DFT results

## Li4NaF5 [R-3m]
PET-MAD-S 1.6 (machine-learned potential) results
remark: without LO-TO splitting
maximum zone-center phonon frequency (no LO-TO splitting): 613 cm⁻¹

## Ga₇PAs₆ [R3m, No. 160], -3.6% isotropic strain within the (0001) plane
PBE+D3(BJ) results
m_h* (harmonic average over directions): 0.107 m_0

## ZnB₄Sn [Pmmm, No. 47]
PBEsol results
volume: 10 Å³ per atom

## PbGeSi₁₄ [P4̄2m, No. 111], (100) in-plane biaxial strain of +2%, no out-of-plane cell relaxation
PBEsol results
average distance from each atom to its closest neighbor: 2.410 Å
minimum first-shell distance around Ge: 2.416 Å
largest Ge–ligand distance in the first coordination shell: 2.416 Å

## rutile zinc fluoride [P4₂/mnm, No. 136]
PBEsol results
unit cell dimension a: 4.721 Å
c-axis length: 3.138 Å
D_calc: 4.908 g cm⁻³
average distance from each atom to its closest neighbor: 2.028 Å
minimum first-shell distance around F: 2.028 Å
largest F–ligand distance in the first coordination shell: 2.044 Å
expt.: a = 4.72, c = 3.14 Å (rutile), density 4.95 g/cm³ (298 K)

## B₄Si [R3̄m, No. 166]
PBEsol results
density of states within about 0.4 eV of the Fermi energy: 0.087 states/eV per atom

## Sc₄O₄TeSe [Cmmm, No. 65]
LAK results
remark: doubtful: it includes the strain energy of another functional's geometry
heat of formation: -3.0 eV/atom

## WNb₂ReS₈ [Pmm2, No. 25], -3% isotropic strain within the (001) plane
r²SCAN+D3(BJ) results
density of states within about 0.4 eV of the Fermi energy: 0.251 states/eV per atom
energy relative to the unstrained structure: 17.24 meV atom⁻¹
average of the two in-plane principal stresses (tension taken as positive): -5.191 GPa

## CuPt-type In₀.₅Ga₀.₅P
optB86b-vdW results
computed electronic band gap: 0.6 eV
expt.: band gap 1.85 eV (CuPt-ordered, 298 K, ordered alloy, smallest gap observed)

## Mo₇CrN₈ [Pmm2, No. 25]
LDA results
computed electronic band gap: 0.0 eV

## lithium nickel oxide [R3̄m, No. 166], under 10 GPa pressure
r2SCAN results
density of states within about 0.2 eV of the Fermi energy: 0.537 states/eV per atom
mean Fermi speed: 1.833 10⁵ m/s
spin polarization near E_F: 100 %
maximum site-projected spin moment: 0.915 μB

## ordered Hf₀.₂₅Ti₀.₇₅O₂ [C2/m, No. 12], -2% isotropic strain within the (100) plane
PBEsol results
volume: 11 Å³ per atom